{"compound": "BaAg8Zn4 intermetallic", "space_group": "I4/mmm", "method": "r²SCAN", "field gradient Vzz (Ba) [×10²¹ V/m²]": 2.22, "field gradient's asymmetry (Ba)": 0.00, "quadrupole coupling size (Ba) [MHz]": 12.6, "highest NQR line (Ba) [MHz]": 6.32, "field gradient Vzz (Zn) [×10²¹ V/m²]": -1.88, "field gradient's asymmetry (Zn)": 0.66}